Computed values

r2SCAN+SOC gives rhombohedral Hf$_2$Te$_3$ [R$\bar{3}$, #148] (remark: doubtful: it includes the strain energy of another functional's geometry) an E$_{form}$ of -0.89 eV/atom.